First-principles data

| Compound | Space group | Method | Mean plasma frequency [eV] |
|---|---|---|---|
| intermetallic Ba$_4$GaSn$_3$ | Pmm2, #25 | r²SCAN, from the Fermi surface | 1.75 |
| barium cobalt germanide (BaCo$_2$Ge$_2$) | I4/mmm, #139 | r²SCAN, from the Fermi surface | 2.39 |
| intermetallic W$_5$Al | Cmmm, #65 | r²SCAN, from the Fermi surface | 3.95 |
| Sb$_4$AsTe$_7$ | P$\bar{3}$m1, #164 | r²SCAN, from the Fermi surface | 2.51 |
| RuBe4 | I4/m | r²SCAN, from the Fermi surface | 2.77 |
| iron gallium germanide (Fe$_3$GaGe$_2$) | P6/mmm, #191 | r²SCAN, from the Fermi surface | 2.55 |
| titanium silicide (Ti$_2$Si) | I4/mcm, #140 | r²SCAN, from the Fermi surface | 3.08 |
| CaHf3N4 | R-3m | r²SCAN, from the Fermi surface | 4.94 |
| intermetallic BaCu$_2$Al$_3$ | Cmcm, #63 | r²SCAN, from the Fermi surface | 2.98 |
| Pd3Tl2S2 | R-3m | r²SCAN+rVV10, from the Fermi surface | 2.89 |
| scandium hafnium nitride (ScHf$_3$N$_4$) | Pm$\bar{3}$m, #221 | r²SCAN, from the Fermi surface | 8.01 |
| ditungsten boride (W$_2$B) | I4/mcm, #140 | r²SCAN, from the Fermi surface | 6.04 |
| SrRhP | P213 | r²SCAN, from the Fermi surface | 2.43 |
| hafnium silicon telluride (HfSiTe) | P4/nmm, #129 | r²SCAN+rVV10, from the Fermi surface | 3.68 |
| SrSb$_3$O$_7$ | Pnma, #62 | r²SCAN, from the Fermi surface | 0.40 |
| yttrium aluminum germanide (YAl$_3$Ge$_3$) | R$\bar{3}$, #148 | r²SCAN, from the Fermi surface | 1.62 |